Computed values

compound	symmetry	system	theory	remark	result
In3Al2P2Sb3	R3m	-	GAM	-	volume per atom 30.4 Å3/atom
CdI2-type VI$_{2}$	P-3m1, #164	-1.5% uniaxial strain along [1-100]	DFT (LDA)	-	lowest Γ-point phonon frequency excluding acoustic modes (imaginary reported as negative) 96.87 cm^-1
cubic Cs$_{3}$OI	Pm-3m, #221	-	PET-MAD-S 1.6 (machine-learned potential)	without LO-TO splitting	highest Γ-point phonon frequency 77 cm^-1
tetragonal SrAg$_{5}$Zn	I-4m2, #119	-	SCAN	doubtful: it includes the strain energy of another functional's geometry	formation energy per atom -0.15 eV atom⁻¹